First-principles data

Formula, Symmetry, Case, Method, Remark, Result, experiment
VCr2Co5, I4/mmm, -, r2SCAN, doubtful: it includes the strain energy of another functional's geometry, formation energy 0.26 eV/atom, -
Sr2Pt8Sb5P7, #1, -, r2SCAN, -, volume 20.2 Å³/atom, -
Pb2HgS3(100) slab, #12, 18.0 Å slab, r2SCAN, -, surface energy 0.37 J/m2, -
In2CrAlO6, #146, -, PBEsol, -, largest spin moment on one atom 2.495 μB, -
Mo2RhPt, Pmm2, "neutral Mo vacancy (site 2 of 2), 32-atom cell, from the pure elements", PBEsol, -, formation energy 2.89 eV, -
zinc blende aluminum arsenide, #216, -, HSE06@PBE, -, computed band gap 2.09 eV, band gap = 2.17 eV (298 K)
LaRuCoB2, I-4m2, "(100) surface, 11.3 Å film", PBEsol, -, work function 4.17 eV, -
Y3Zn2Ga, #164, -, vdW-DF, -, density of states within about 0.2 eV of the Fermi level 0.902 states/eV per atom, -
BaIrSbO6(11-20) slab, #149, 8.0 Å slab, PBEsol, -, ionization energy 5.49 eV, -
double perovskite Sr2AlTaO6, Fm-3m, "Mo substituting for Al, 1 in 4", r2SCAN, -, substitution energy 4.59 eV, -
Pd2CuIn4, #166, "neutral Cu-on-Pd antisite defect (Cu_Pd), 28-atom cell, chemical potentials of the pure elements", PBEsol, -, formation energy 0.97 eV, -
Hf2CrIn, #123, "neutral Cr vacancy defect (v_Cr), 32-atom cell, chemical potentials of the pure elements", PBEsol, -, formation energy 1.07 eV, -
Cs4AuHCl2, #10, "O-on-Cl substitution (O_Cl) (site 1 of 2), 1/8 substitution", HSE06, -, computed gap between filled and empty levels 1.883 eV; net spin moment of the cell 1 μB; largest spin moment on one atom 0.958 μB, -
Ni3In, #221, -, HSE06, -, density of states within about 0.4 eV of the Fermi level 0.329 states/eV per atom; spin polarisation near the Fermi level -13.04 %; largest spin moment on one atom 0.569 μB, -
Mo2Co3NiSi6, Pm, -, MACE-MPA-0 (machine-learned potential), -, volume 13.8 Å³/atom, -
K2HfH6(10-10) slab, #189, 5.4 Å slab, revTPSS, -, computed band gap 3.31 eV, -
CaZnAs, #12, -, HSE06, doubtful: it includes the strain energy of another functional's geometry, formation energy -0.85 eV/atom, -
A15 Nb3Si, Pm-3n, "Ru substituting for Nb, 1 in 24", r2SCAN, -, substitution energy -0.84 eV, -
SrAu6Ga2, #12, "neutral Sr vacancy defect (v_Sr), 36-atom supercell", r2SCAN, -, density of states within about 0.4 eV of the Fermi level 0.325 states/eV per atom, -
ScAuO3, Cmmm, "neutral Au interstitial, 30-atom cell, from the pure elements", PBEsol, -, formation energy 3.62 eV, -
Cu2CdO4, #227, -, PBEsol, -, formation energy -0.59 eV/atom, -
VWSn(101) slab, #139, 12.5 Å slab, AM05, -, work function 3.46 eV, -
YbCuAl2, C2/m, "Hf substituting for Yb (20-fold site), 1 in 9", SevenNet-l3i5 (machine-learned potential), -, substitution energy 0.63 eV, -
La2Ru2Al(100) slab, #71, 6.0 Å slab, r2SCAN, -, work function 2.99 eV, -